| compound | space group | case | theory | remark | result |
|---|---|---|---|---|---|
| GaAl7N8 | Cm, monoclinic | B_Al defect, ordered compound, not a random alloy, Wyckoff site 4b, 4 × N at d_avg = 1.89 Å | r²SCAN | - | no. of unpaired electrons for defect charge +1 1; no. of unpaired electrons for defect charge 0 0.0 |
| wurtzite ZnO | - | As_O defect | r²SCAN | the spin is unsure | no. of unpaired electrons for defect charge +3 0.0; no. of unpaired electrons for defect charge +1 2; no. of unpaired electrons for defect charge 0 1; no. of unpaired electrons for defect charge -1 0.0; As local moment for q = +1 (PAW sphere) 0.58 μ_B; As local moment for q = 0 (PAW sphere) 0.29 μ_B |